* V3O3(PO4) (R3m, no. 160): hybrid DFT (HSE06) calculated band gap 2.80 eV
* Li6MnSe4 (P63mc, no. 186): DFT (r2SCAN) formation energy -1.28 eV per atom